We ran rev-vdW-DF2//r²SCAN+rVV10 on the etch step (*O)3SiF + HF(g) → (*O)2SiF2 + *OH (HF breaking the Si-O back bond, with a neighbouring group of the surface as the proton's relay) on α-SiO2 (quartz) (10-10) with 7.6 vicinal Si–OH per nm² (lateral cell size: 1.31 nm²) (remark: not checked against measurements) and found that its adsorption energy E_ads before reaction (negative = exothermic) is -0.65 eV and its product energy minus the sum of the isolated reactant energies is -0.34 eV.
When Au on the Si site (Au_Si) in 4H-SiC (4H polytype, charge -2, spin 1/2, on the hexagonal site of Si, about Cs symmetry, nucleus: C with 4 Si at 1.87 to 1.90 Å, 4.76 Å from the atom with the most spin, mean of 2 alike) is calculated with r²SCAN on HSE06 geometries (remark: in a test radical the isotropic part was over 25% off the all-electron value), the carbon-13 contact hyperfine coupling is 17.8 MHz and the b(¹³C) (where A∥ = a + 2b) is 5.44 MHz.
We ran r²SCAN+rVV10 with HSE06 band edges on an Al interstitial (Al_i) in stibnite Sb2S3 in Pnma (chemical potentials referenced to the elemental phases) (remark: a lower state may be missing; not checked against measurements) and found that its midgap formation energy is -1.41 eV and its defect charge state q (EF at midgap) is 3 e.
When a lone Na ad-atom on Au(111) is calculated with RPBE (remark: the same calculation in r2SCAN+rVV10 missed its lab check on metal adatoms), the energy of adsorption from the free atom (negative for stable adsorption) is -2.008 eV.
We ran r²SCAN on r²SCAN+rVV10 geometries on a surface Rh atom (bonded to 9 Rh, and to I and Ti of the adsorbate; 0.1 Å above the adsorbate-free surface's top heavy atom; one of 3 alike) beside reacted TiI4 (split into I3Ti (on Rh) and I (on Rh)) on pristine Rh(111) (θ = 1.01 nm⁻²) (remark: other products may be lower) and found that its ground-state QTAIM charge of Rh is -0.05 e, its final-state partial charge on Rh from Bader analysis, including the charge of the core hole is -0.15 e and its full span of initial-state Rh 3d5/2 XPS shifts within the set of like atoms (highest − lowest) is 0.16 eV.
When gaseous TaCl4(OiPr) (name: tetrachloro(isopropoxo)tantalum) is calculated with G0W0@ωB97X-D3(BJ)//ωB97X-D3(BJ) (remark: not checked against measurements), the negative of the energy of occupied level 7 relative to vacuum, counted from the highest, degenerate levels grouped is 13.5 eV, the negative of the energy of occupied level 8 relative to vacuum, counted from the highest, degenerate levels grouped is 13.5 eV, the negative of the energy of occupied level 9 relative to vacuum, counted from the highest, degenerate levels grouped is 14.0 eV, the negative of the energy of occupied level 10 relative to vacuum, counted from the highest, degenerate levels grouped is 14.3 eV, the negative of the energy of occupied level 11 relative to vacuum, counted from the highest, degenerate levels grouped is 14.3 eV and the negative of the energy of occupied level 12 relative to vacuum, counted from the highest, degenerate levels grouped is 14.6 eV.
When [Ti(HPO4)2(OH)2(H2O)]2- in aqueous media (distorted octahedral, singlet, ligand bound by 3 phosphoryl O, protonated at phosphoryl O ×2; ligand, in any protonation state: phosphate) is calculated with ωB97M-V/SMD//B3LYP-D4 with no outer waters, the q_IAO(Ti) is 1.46 e, the average HPO4 ligand charge (IAO) is -1.41 e, the net IAO charge on the coordinated water molecule is 0.06 e, the average net charge per OH⁻ ligand from IAO population analysis is -0.36 e and the partial charge on the most positive H atom from intrinsic atomic orbital analysis is 0.418 e.
When the Si-Zr pair (Si_Y–Zr_Y) in cubic Y2O3 (charge 0, on the Y site with 6 O at 2.25 to 2.33 Å, atom: O with 1 Zr at 2.06 Å and 2 Y at 2.18 to 2.20 Å, 2.1 Å from the defect) is calculated with r²SCAN ΔSCF (remark: such values missed their lab check), the O 1s core-level binding energy shift from the defect-free crystal is -0.34 eV, the initial-state component of the oxygen 1s XPS chemical shift, referenced to the defect-free host is -0.30 eV and the final-state contribution to the O 1s core-level shift relative to the perfect crystal is -0.04 eV.